Simulation summary

formula  space group  case  method  remark  static dielectric constant  observed
CsNaS  P6<sub>3</sub>/mmc, No. 194  -  DFT (PBEsol)  -  12.4  -
ringwoodite (magnesium orthosilicate)  -  biaxial ε<sub>∥</sub> = -2.4%, (001) plane  DFT (PBEsol)  -  7.7  unstrained Mg2SiO4 (forsterite, Pnma): static permittivity 6.2 (at 1 MHz)
BaPb<sub>2</sub>F<sub>6</sub>  Immm, No. 71  -  r2SCAN meta-GGA  -  27.2  -
ilmenite-type zinc metatitanate  -  biaxial ε<sub>∥</sub> = +2.4%, (0001) plane  DFT (PBEsol)  -  31.1  unstrained ZnTiO3 (ilmenite, R-3): static permittivity 19 (ceramic, microwave, 10 GHz)
titanite-type CaGe2O5  C2/c  -  DFT (PBEsol)  -  12.3  CaGe2O5 (phase not stated): static permittivity 10.9 (ceramic, at 10 GHz)
Li<sub>7</sub>O<sub>2</sub>I<sub>3</sub>  I4/mmm, No. 139  -  r2SCAN+D4  -  10.9  -
CdSnF6  P312  on the lattice of MgSnF6  DFT (PBEsol)  -  9.9  -
Sc2Se3  R-3c  -  DFT (PBEsol)  doubtful  25.7  -
RbMgInBr6  P312  -  r2SCAN meta-GGA  -  6.1  -
KNa<sub>2</sub>BiO<sub>4</sub>  I-42m, No. 121  -  DFT (PBEsol)  -  8.4  -
CaBi2SO3  Cm  -  r2SCAN meta-GGA  -  16.5  -
AlB<sub>4</sub>P<sub>4</sub>Sb  I-4, No. 82  -  DFT (PBEsol)  -  11.5  -
CaYLiS<sub>3</sub>  C2/m, No. 12  -  r2SCAN meta-GGA  -  17.1  -
ZnIn<sub>2</sub>TiO<sub>6</sub>  R3, No. 146  uniaxial strain ε = -1.5% along [0001]  DFT (PBEsol)  -  21.2  -
Na4H2O2BrCl  Pm  -  r2SCAN meta-GGA  -  6.5  -
Cs<sub>2</sub>NaIrCl<sub>6</sub>  Fm-3m, No. 225  uniaxial strain ε = +1.6% along [110]  r2SCAN+D3(BJ)  -  6.0  -